{"formula": "bare Ru(0001)", "case": "1,3-diisopropylimidazol-2-ylidene adsorbed, 1.01 nm² cell", "xc": "r2SCAN+rVV10", "remark": "crowded by its periodic images", "shortest distance from the molecule's N to the surface's Ru [Å]": 2.07, "shortest distance from the molecule's C to the surface's Ru [Å]": 2.13, "Δd_max(C–N)/d_0 upon adsorption [%]": 8, "net Bader charge on the adsorbed molecule [e]": -0.58}